| compound | symmetry | functional | total magnetic moment per atom [μB/atom] |
|---|---|---|---|
| O4 Rb3 Ta1 | #31 | r²SCAN+rVV10 | 0.00 |
| Br1 Cl2 K1 Sc1 | #63 | r²SCAN+rVV10 | 0.00 |
| Cd1 O9 Sr3 Ta2 | #164 | r2SCAN | 0.00 |
| Li2 N2 Si1 | #122 | r²SCAN+rVV10 | 0.00 |
| Na1 O6 Rb1 Ta2 | #25 | r2SCAN | 0.00 |
| Ag2 Cl5 K1 Na2 | #71 | r2SCAN | 0.00 |
| Ag1 Bi1 Cl2 Se1 | #63 | r²SCAN+rVV10 | 0.00 |
| Ba1 Cs1 I3 | #62 | r²SCAN+rVV10 | 0.00 |
| Au2 Ca5 Na5 O4 | #166 | r2SCAN | 0.00 |
| Au1 Rh1 Y2 | #225 | PBE | 0.00 |
| TaNbS6 | P-1 | r²SCAN+rVV10 | 0.00 |
| F2 O3 Pt2 | #12 | r2SCAN | 0.00 |